{"compound": "amorphous Co0.78Ta0.11Mo0.05C0.06", "method": "r2SCAN", "remark": "a learned potential made the glass", "mass density [g cm⁻³]": 10.2}
{"compound": "amorphous Al–Hf–O (25 at.% Al, 12.5 at.% Hf and 62.5 at.% O)", "system": "iridium-for-aluminum substitution, mean of the individual site values", "method": "HSE06", "remark": "this method failed its lab check; a learned potential made the glass", "(+2/+1) double donor level above the valence band [eV]": 1.33, "(+2/+1) double donor level below the conduction band [eV]": 4.40, "(+1/0) donor level above the valence band [eV]": 2.17, "(+1/0) donor level below the conduction band [eV]": 3.56, "(0/−1) acceptor level above the valence band [eV]": 3.44, "(0/−1) acceptor level below the conduction band [eV]": 2.29}